Calculated properties

formula & symmetry & case & functional & out-of-plane strain normal to (0001) [%] \\
\hline
trigonal SnGeSSe3 & P3m1 & -2.4% biaxial strain in the (0001) plane & r²SCAN+D3(BJ) & 1.659 \\
Ba2LaSbO6 & R-3 & -2% biaxial strain in the (0001) plane & PBE & 2.393 \\
2H-AlCuO2 & P6_3/mmc & -1.2% biaxial strain in the (0001) plane & PBE & 0.374 \\
Li2ZrTeO6 & R3 & +0.8% biaxial strain in the (0001) plane & PBE & -0.584 \\
rhombohedral HgGeO3 & R32 & -1% biaxial strain in the (0001) plane & PBEsol & 0.855 \\
rhombohedral InAlGa2O6 & R3 & -1% biaxial strain in the (0001) plane & PBE & 0.724 \\
Hf6CoBi2 & P-62m & +1.5% biaxial strain in the (0001) plane & PBE & -1.218 \\
hexagonal NbZrN2 & P-6m2 & +3% biaxial strain in the (0001) plane & PBE & -1.592 \\